Computed values

* H interstitial in amorphous Ga-Zn-O (Ga:Zn = 1:1), 162-atom sample no. 2: HSE06 hybrid DFT (remark: a learned potential made the glass; not checked against measurements; the RPA puts such levels lower in energy; corrected for the glass's own relaxation) transition level below conduction band (+1/-1, between each charge's most stable site, counting only the hydride at -1) -0.10 eV, transition level below conduction band (+1/-1, between each charge's most stable site) -0.06 eV
* gas-phase dissociative ionization e⁻ + Mo(NtBu)2(NH2)2 → Mo(NtBu)2(NH2)⁺ + NH2 + 2 e⁻: ωB97M-V//ωB97X-D3(BJ) (remark: not checked against measurements) thermochemical threshold energy at 0 K 10.27 eV